Calculated properties

According to r2SCAN meta-GGA, interstitial B paired with interstitial C in Ru (P63/mmc) (pair at 4.28 Å in a cell of 96 lattice sites, no bridging host atoms, 6 Ru in the first shell of B, 6 in that of C) (remark: not checked against measurements; may not be converged with the cell's size) has an E_bind (> 0 attractive, < 0 repulsive) of 0.042 eV.

At the PBEsol on rescaled r2SCAN geometries level, the O–O interstitial–interstitial complex in Mo (Im-3m) (108-site supercell, O–O distance 2.30 Å, 2 shared host neighbors, each O coordinated by 4 Mo) (remark: not checked against measurements; the interaction reaches far, so further shells and periodic images may matter) shows an E_bind (> 0 attractive, < 0 repulsive) of 0.904 eV.